Simulation summary

Compound; Space group; Case; Method; Remark; Result
calcium fluoride; P6̄2m; neutral Hᵢ center, 27-atom cell; N12-SX; -; "calculated E_LUMO − E_HOMO 3.492 eV; net magnetic moment of the simulation cell (spin only) 1 Bohr magnetons; highest spin moment of any atom 0.317 Bohr magnetons"
In₂PBi; I4̄2d; -; HSE; doubtful: the k-points may have missed a band edge, or a crossing of bands; calculated E_LUMO − E_HOMO 0.021 eV
yttrium fluoroselenide; P6̄m2; As_Se center, 5.56% As; r²SCAN; -; calculated E_LUMO − E_HOMO 0.000 eV
MoW₃S₇Se; Pm; neutral Wᵢ center, 24-atom cell; mBEEF; doubtful: the moment doesn't fit the electron count, so bands are partly filled on this k-mesh; calculated E_LUMO − E_HOMO 0.000 eV
SrAuBiSe3; P21/m; neutral Se vacancy (next to 2 Bi, 2 Se and 3 Sr), 24-atom cell; TM; -; calculated E_LUMO − E_HOMO 0.000 eV
Al₇GaP₈; P3m1; neutral V_P center (site 4 of 8), 64-atom cell; HSE; -; calculated E_LUMO − E_HOMO 0.000 eV
Zn₂Hg₃Se₅; Cm; -; AM05+U; -; calculated E_LUMO − E_HOMO 0.000 eV
rock-salt YN; Fm-3m; Pd substituting for Y, 1 in 16; GGA-PBEsol; -; calculated E_LUMO − E_HOMO 0.000 eV
chalcopyrite cadmium germanium arsenide; -; Mg_Ge center, 1 in 8; BLYP; -; calculated E_LUMO − E_HOMO 0.000 eV
OsRuTe₄; P2/m; Bi_Os center, 1 in 4; r²SCAN; -; calculated E_LUMO − E_HOMO 0.000 eV
HfPt4S2Se8; -; Sb substituting for Se (site 6 of 8) in a sheet, 1 in 16; r²SCAN; -; calculated E_LUMO − E_HOMO 0.000 eV
Bi₆Rh₁₂Te₁₇Se; P1; -; GGA-PBEsol; -; calculated E_LUMO − E_HOMO 0.000 eV
In5Ga2N7; I-4m2; Sn substituting for In (site 1 of 3), 20% Sn; DFT-LDA; -; calculated E_LUMO − E_HOMO 0.000 eV
Hf₂Se₃Te; P2/m; neutral Te_Se center (site 3 of 3), 24-atom cell; HSE06+D3(BJ); -; calculated E_LUMO − E_HOMO 0.054 eV
Mg3MoN3; Cmcm; Ge substituting for N (site 2 of 2), 1 in 12; N12; -; calculated E_LUMO − E_HOMO 0.000 eV
Ge3Si7; I-4m2; neutral Si vacancy (site 4 of 4), 50-atom cell; r²SCAN+rVV10; -; calculated E_LUMO − E_HOMO 0.000 eV
CoSr₂TeO₆; P2₁/c; Cr_Co center, 1 in 4; CAM-B3LYP; -; "calculated E_LUMO − E_HOMO 2.170 eV; net magnetic moment of the simulation cell (spin only) 13 Bohr magnetons; highest spin moment of any atom 3.170 Bohr magnetons"
In₅NAs₄; I4̄; Hg_In center (next to 4 As), 1 in 20; GGA-PBEsol; -; calculated E_LUMO − E_HOMO 0.000 eV
BC8 silicon; -; -; SCC-DFTB (tight binding); -; calculated E_LUMO − E_HOMO 0.000 eV
Zn₃Hg₂SeTe₄; Cm; S_Te center (site 3 of 4), 1 in 12; mBEEF; -; calculated E_LUMO − E_HOMO 0.027 eV
Hf4O; R-3; neutral O vacancy (site 2 of 2), 30-atom cell; GGA-PBEsol; -; calculated E_LUMO − E_HOMO 0.000 eV
RuLa₂LiO₆; C2/m; Re_Ru center, 1 in 4; HSE; "not the ground state; doubtful: the k-mesh, or the interpolation on it, may be too coarse"; calculated E_LUMO − E_HOMO 0.123 eV
Zn₃CdO₄; P2₁; neutral V_Cd center, 32-atom cell; DSH; -; "calculated E_LUMO − E_HOMO 1.714 eV; net magnetic moment of the simulation cell (spin only) 2 Bohr magnetons; highest spin moment of any atom 0.768 Bohr magnetons"
MgSn3O4; -; neutral Mg vacancy in a sheet, 32-atom cell; HISS; -; "calculated E_LUMO − E_HOMO 1.777 eV; net magnetic moment of the simulation cell (spin only) 2 Bohr magnetons; highest spin moment of any atom 0.126 Bohr magnetons"
scandium(III) sulfide; C2/c; P_S center (site 1 of 2), 1 in 30; DFT-LDA; -; calculated E_LUMO − E_HOMO 0.260 eV
Sn₄Ge₉Si₃; P1; neutral Siᵢ center, 32-atom cell; HSE; -; calculated E_LUMO − E_HOMO 0.000 eV
MoWV₂Te₈; P3m1; -; HSE12s; -; "calculated E_LUMO − E_HOMO 0.000 eV; highest spin moment of any atom 1.413 Bohr magnetons"
FeLiO₃; P1; Ru_Fe center (site 2 of 2), 1 in 6; HISS; not the ground state; "calculated E_LUMO − E_HOMO 2.076 eV; net magnetic moment of the simulation cell (spin only) 16 Bohr magnetons; highest spin moment of any atom 2.842 Bohr magnetons"
PtHfSi; Pnma; Ag_Hf center, 1 in 8; HSE; -; calculated E_LUMO − E_HOMO 0.000 eV
Hg7Se2Te5; Cm; neutral Hg vacancy (site 7 of 7), 42-atom cell; AM05; -; calculated E_LUMO − E_HOMO 0.000 eV
B1 strontium sulfide; -; neutral Hᵢ center, 32-atom cell; HSE; -; "calculated E_LUMO − E_HOMO 1.713 eV; net magnetic moment of the simulation cell (spin only) 1 Bohr magnetons; highest spin moment of any atom 0.254 Bohr magnetons"
CdMgSe₂; P4̄m2; Bi_Se center, 1 in 16; HSE; -; "calculated E_LUMO − E_HOMO 0.870 eV; net magnetic moment of the simulation cell (spin only) 1 Bohr magnetons; highest spin moment of any atom 0.291 Bohr magnetons"